DFT results

At the DFT-PBE level, orthorhombic RbOH (Cmcm) (biaxial ε∥ = +2%, (001) plane) shows a volume of 19 Å³/atom.